Computed values

| crystal | space group | functional | electronic density of states near the Fermi level (within about 0.2 eV) [states/eV per atom] | highest spin moment of any atom [Bohr magnetons] | maximum on-site orbital magnetic moment (absolute value) [Bohr magnetons] |
|---|---|---|---|---|---|
| tetragonal MnLaSiN | P4/nmm, No. 129 | rVV10+SOC | 0.419 | 1.417 | 0.025 |